Computed values

compound & case & functional & remark & result \\
\hline
pristine NiAl(110) & ordered monolayer of the carboxylic acid C3H6O2 (R-COOH → RCOO* + ½ H2, R = ethyl), surface density 4.33 molecules per nm², 1 in each cell & r2SCAN+rVV10 on rev-vdW-DF2 geometries & this kind of calculation missed its lab check; such changes were mostly too negative & work function shift ΔΦ on coating -2.07 eV \\
ZrO2(001) (monoclinic, clean surface) & ordered monolayer of the amine C12H27N (R-NH2 → RNH2*, R = dodecyl), surface density 2.48 molecules per nm², 2 in each cell & BEEF-vdW on rev-vdW-DF2 geometries & this kind of calculation missed its lab check; such changes were mostly too negative; the surface may rebuild to a lower form; includes a rearrangement of the surface & Φ_coated − Φ_uncoated (step in E_vac at zero band bending) -1.45 eV \\
pristine Ni(111) & ordered monolayer of the carboxylic acid C11H5F17O2 (R-COOH → RCOO* + ½ H2, R = 1H,1H,2H,2H-perfluorodecyl), surface density 3.21 molecules per nm², 1 in each cell & rev-vdW-DF2 & this kind of calculation missed its lab check; such changes were mostly too negative & work function shift ΔΦ on coating 0.53 eV \\
pristine Rh(111) & ordered monolayer of the alcohol C18H38O (R-OH → RO* + ½ H2, R = octadecyl), surface density 4.6 molecules per nm², 2 in each cell & r2SCAN+rVV10 on rev-vdW-DF2 geometries & this kind of calculation missed its lab check; such changes were mostly too negative & work function shift ΔΦ on coating -1.38 eV \\
bare Al(111) & ordered monolayer of the phosphonic acid C10H6F17O3P (R-PO(OH)2 → RPO3* + H2, R = 1H,1H,2H,2H-perfluorodecyl), 3.63 molecules per nm², 1 per cell & optB88-vdW on rev-vdW-DF2 geometries & this kind of calculation missed its lab check; such changes were mostly too negative; noisy by about 0.05 eV; a thicker slab binds a little more weakly & work function shift ΔΦ on coating 1.01 eV \\
bare Ag(111) & ordered monolayer of the phosphonic acid C12H27O3P (R-PO(OH)2 → RPO3* + H2, R = dodecyl), 3.97 molecules per nm², 2 per cell & rev-vdW-DF2 & this kind of calculation missed its lab check; such changes were mostly too negative & work function shift ΔΦ on coating 0.51 eV \\
pristine W(110) & ordered monolayer of the carboxylic acid C9H18O2 (R-COOH → RCOO* + ½ H2, R = octyl), surface density 4.72 molecules per nm², 1 in each cell & BEEF-vdW on rev-vdW-DF2 geometries & this kind of calculation missed its lab check; such changes were mostly too negative; a carboxylate has bent over, and binds through its carbon too & work function shift ΔΦ on coating -1.06 eV \\
bare tetragonal SrTiO3(001), SrO-ended & ordered monolayer of the alcohol C10H5F17O (R-OH → RO* + H*, R = 1H,1H,2H,2H-perfluorodecyl, H* on a surface anion), 2.2 molecules per nm², 2 per cell & rev-vdW-DF2 & this kind of calculation missed its lab check; such changes were mostly too negative & Φ_coated − Φ_uncoated (step in E_vac at zero band bending) 1.46 eV \\
pristine Ir(111) & ordered monolayer of the phosphonic acid C11H25O3P (R-PO(OH)2 → RPO3H* + ½ H2, R = undecyl), surface density 5.24 molecules per nm², 1 in each cell & r2SCAN+rVV10 on rev-vdW-DF2 geometries & this kind of calculation missed its lab check; such changes were mostly too negative & work function shift ΔΦ on coating -2.62 eV \\
hydroxylated rutile SnO2(110), with 4.7 terminal OH and 4.7 bridging OH per nm² & ordered monolayer of the aminosilane C12H29NSi (O-H* + R-SiMe2(NMe2) → O-SiMe2R* + HNMe2, R = octyl), 2.33 molecules per nm², 1 per cell & optB88-vdW on rev-vdW-DF2 geometries & this kind of calculation missed its lab check; sensitive to the slab's thickness; such changes were mostly too negative & Φ_coated − Φ_uncoated (step in E_vac at zero band bending) -0.25 eV \\
bare rutile GeO2(110) & ordered monolayer of the carboxylic acid C19H38O2 (R-COOH → RCOO* + H*, R = octadecyl, H* on a surface anion), surface density 2.8 molecules per nm², 1 in each cell & BEEF-vdW on rev-vdW-DF2 geometries & this kind of calculation missed its lab check; sensitive to the slab's thickness; such changes were mostly too negative & Φ_coated − Φ_uncoated (step in E_vac at zero band bending) -2.47 eV \\
pristine GaN(10-10) & ordered monolayer of the phosphonic acid C11H25O3P (R-PO(OH)2 → RPO3H* + H*, R = undecyl, H* on a surface anion), surface density 2.43 molecules per nm², 2 in each cell & r2SCAN+rVV10 on rev-vdW-DF2 geometries & this kind of calculation missed its lab check; such changes were mostly too negative; protons moved, so the layer isn't quite the equation's product & Φ_coated − Φ_uncoated (step in E_vac at zero band bending) 0.62 eV \\